Computed values

Calculations on monoclinic (P21/c) Hf0.5Zr0.5O2 with Pr on 12.5% of the cation sites and compensating vacancies on 3.12% of the O sites (stress-free, one quasi-random Hf14Zr14Pr4O62 cell) with GGA-PBEsol yield a ⟨ε^S⟩, static relative permittivity of 19.9, a smallest principal component of the clamped static dielectric tensor of 17.0, an intermediate principal static κ at fixed strain of 20.5 and a highest principal component of the static clamped-strain permittivity of 22.2.
With HSE06, we obtain for magnesium-doped tetragonal ZrO₂ (P42/nmc), 3.12% of cation sites, with O vacancies on 1.56% (compensating) plus 3.12% (uncompensated) of O sites (stress-free, one quasi-random Zr31MgO61 cell) (remark: the same calculation in r2SCAN+rVV10 missed its lab check) a ⟨ε^S⟩, static relative permittivity of 42.9, a smallest principal component of the clamped static dielectric tensor of 19.8, an intermediate principal static κ at fixed strain of 45.6 and a highest principal component of the static clamped-strain permittivity of 63.3.
With LDA, we obtain for perovskite BaZrO3 with 1 Y for Zr and 1 F for O in 8 formula units (lowest arrangement found, stress-free, space group Cm, pseudocubic axes a ≤ b ≤ c, single domain at 0 K and fixed strain) (remark: the same calculation in r2SCAN+rVV10 missed its lab check; the cell is polar, so this may be a frozen ferroelectric's response) a mean static dielectric constant ε0 of 43.3, a static εr (E ∥ a) of 46.9, a total (electronic + ionic) dielectric constant along b of 41.5 and a zero-frequency relative permittivity for E ∥ c of 41.5.
Calculations on monoclinic HfO₂, space group P21/c, with Sr on 3.12% and Mo on 3.12% of cation sites (stress-free, one quasi-random Hf30SrMoO64 cell) with HSE06 yield a ⟨ε^S⟩, static relative permittivity of 18.2, a smallest principal component of the clamped static dielectric tensor of 14.9, an intermediate principal static κ at fixed strain of 18.9 and a highest principal component of the static clamped-strain permittivity of 20.8.
With GGA-PBEsol, we obtain for P42/nmc tetragonal Hf₀.₂₅Zr₀.₇₅O₂, Y on 6.25% of cation sites, compensating O vacancies on 1.56% of O sites (stress-free, one quasi-random Zr23Hf7Y2O63 cell) (remark: the same calculation in r2SCAN+rVV10 missed its lab check) a ⟨ε^S⟩, static relative permittivity of 47.3, a smallest principal component of the clamped static dielectric tensor of 22.4, an intermediate principal static κ at fixed strain of 57.0 and a highest principal component of the static clamped-strain permittivity of 62.6.
With LDA, we obtain for rock-salt MgO with 2 Y for Mg and 1 Mg vacancy in 16 formula units (lowest arrangement found, stress-free, space group C2, pseudocubic axes a ≤ b ≤ c, single domain at 0 K and fixed strain) (remark: the same calculation in r2SCAN+rVV10 missed its lab check; r2SCAN+rVV10 misses the rise in permittivity seen in real (Be,Mg)O films) a mean static dielectric constant ε0 of 12.9, a static εr (E ∥ a) of 11.5, a total (electronic + ionic) dielectric constant along b of 13.6 and a zero-frequency relative permittivity for E ∥ c of 13.6.
Calculations on monoclinic Hf₀.₅Zr₀.₅O₂, space group P21/c, with Y on 12.5% and Mo on 6.25% of cation sites (stress-free, one quasi-random Hf13Zr13Y4Mo2O64 cell) with HSE06 yield a ⟨ε^S⟩, static relative permittivity of 20.3, a smallest principal component of the clamped static dielectric tensor of 15.8, an intermediate principal static κ at fixed strain of 21.2 and a highest principal component of the static clamped-strain permittivity of 23.8.
Calculations on Gd/F co-substituted polar orthorhombic Hf₀.₅Zr₀.₅O₂, Gd at 12.5% of the cation sublattice and F at 6.25% of the anion sublattice (stress-free, one quasi-random Hf14Zr14Gd4O60F4 cell) with r²SCAN yield a ⟨ε^S⟩, static relative permittivity of 22.9, a static dielectric constant for E ∥ a (long axis), clamped cell of 20.3, a constant-strain static dielectric constant, b-axis component of 23.7 and a polar-axis (c) static dielectric constant, strain-clamped of 24.8.
With HSE06, we obtain for polar orthorhombic Hf₀.₇₅Zr₀.₂₅O₂ with Ge substituting for 6.25% of the cations (stress-free, one quasi-random Hf23Zr7Ge2O64 cell) a ⟨ε^S⟩, static relative permittivity of 23.8, a static dielectric constant for E ∥ a (long axis), clamped cell of 18.8, a constant-strain static dielectric constant, b-axis component of 26.7 and a polar-axis (c) static dielectric constant, strain-clamped of 26.0.
Calculations on polar orthorhombic (Pca21) ZrO₂ with Nd on 6.25% of the cation sites and compensating vacancies on 1.56% of the O sites ((001) film at -2% biaxial strain, one quasi-random Zr30Nd2O63 cell) with LDA (remark: not checked against measurements) yield a ⟨ε^S⟩, static relative permittivity of 25.0, an εzz^S (static, z along the film normal) of 29.6, a one third of the trace of the optical dielectric tensor of 5.45, a static dielectric constant for E ∥ a (long axis), clamped cell of 20.3, a constant-strain static dielectric constant, b-axis component of 25.2 and a polar-axis (c) static dielectric constant, strain-clamped of 29.6.
With LDA, we obtain for Si,Ti-codoped polar orthorhombic ZrO₂ (Pca2₁) with 3.12% Si and 3.12% Ti on the cation sites (stress-free, one quasi-random Zr30SiTiO64 cell) (remark: the polar phase is strongly distorted; linear only in small fields) a ⟨ε^S⟩, static relative permittivity of 42.7, a static dielectric constant for E ∥ a (long axis), clamped cell of 20.9, a constant-strain static dielectric constant, b-axis component of 33.8 and a polar-axis (c) static dielectric constant, strain-clamped of 73.5.
With GGA-PBEsol, we obtain for Hf₀.₂₅Zr₀.₇₅O₂ with the monoclinic P21/c structure, Sc acceptors on 12.5% of the cation sublattice, O-site vacancies (3.12%) providing charge compensation (stress-free, one quasi-random Zr21Hf7Sc4O62 cell) a ⟨ε^S⟩, static relative permittivity of 19.3, a smallest principal component of the clamped static dielectric tensor of 16.5, an intermediate principal static κ at fixed strain of 20.2 and a highest principal component of the static clamped-strain permittivity of 21.1.